Computed values

clean Cu(111) compared with amorphous SiO2 with an OH density of 4.1 nm⁻², initial uptake of pentakis(dimethylamido)tantalum after the inhibitor acetic acid (100 Pa; a full layer wherever it stays), under 10 Pa of precursor
functional: transition-state theory on r2SCAN+rVV10 (no better than guessing on published processes)
remark: this method missed its lab check on sticking probabilities; first steps on ideal surfaces, not a film's selectivity; one patch of a glass that a learned potential made; the slab has a lower form; this approach missed its lab check on selectivity; uptake on Cu(111) is rough
log10 of the Cu(111)/SiO2 uptake rate ratio at 150 °C: -11.4
log10 of the Cu(111)/SiO2 uptake rate ratio at 250 °C: -8.6